Computed values

Li4FeAs2 (Immm) / LDA / bulk modulus 15 GPa
LiSmPd2P2 (P-3m1), -1.2% uniaxial strain along [1-100] / BEEF-vdW / density of states within about 0.2 eV of the Fermi level 1.448 states/eV per atom / spin polarisation near the Fermi level 66.27 % / largest spin moment on one atom 5.366 μB
InAl5B2N8 (P3m1, #156) / HSE06 / calculated smallest direct gap 2.197 eV
CoNi7B4 (Amm2) / r2SCAN (remark: doubtful: it includes the strain energy of another functional's geometry) / energy of formation -0.27 eV per atom